First-principles data

When germanium on the gallium site (GeGa) (site 1 of 3) in Ga3Al4N7 (Cm) (site fraction 1/6) is calculated with DFT (PBEsol), the ΔE_sub is 2.21 eV.

When bismuth on the iron site (BiFe) (site 1 of 2) in alpha-iron(II) molybdate (C2/m) (site fraction 1/4) is calculated with r2SCAN meta-GGA, the ΔE_sub is 2.53 eV.

We ran HSE06 hybrid DFT on Sr substituting for La in BaLa2ZnS5 (I4/mcm) (1 in 8) and found that its ΔE_sub is 2.71 eV.

When lead on the gallium site (PbGa) (site 1 of 4) in Ga6P5Sb (Cm) (site fraction 1/18) is calculated with HSE06 hybrid DFT (remark: doubtful: the cell isn't fully relaxed), the ΔE_sub is 1.93 eV.

When niobium on the titanium site (NbTi) in TiCoAl (I4mm) (site fraction 1/9) is calculated with DFT-LDA (remark: doubtful: it includes the strain energy of another functional's geometry), the ΔE_sub is 0.37 eV.

We ran r2SCAN+rVV10 on cobalt on the iridium site (CoIr) in iridium monoboride (Cmcm) (site fraction 1/16) and found that its ΔE_sub is 0.83 eV.

We ran HSE06 hybrid DFT on zinc on the cobalt site (ZnCo) in SrCo2Al9 (P6/mmm) (site fraction 1/4) and found that its ΔE_sub is 2.85 eV.

We ran HSE06 hybrid DFT on Rb substituting for Ba in Ba2BiTaO6 (R-3) (1 in 6) (remark: doubtful: it includes the strain energy of another functional's geometry) and found that its ΔE_sub is 3.85 eV.